Simulation summary

According to r²SCAN, Hf3Ni2Si4 (space group C2/m) has a formation energy of -0.80 eV/atom.

At the r²SCAN level, Ba2Ag5In5 (space group Amm2) shows a nearest neighbours (Ag–In) of 2.76 Å, a nearest neighbours (Ag–Ag) of 2.83 Å and a nearest neighbours (Ba–Ag) of 3.55 Å.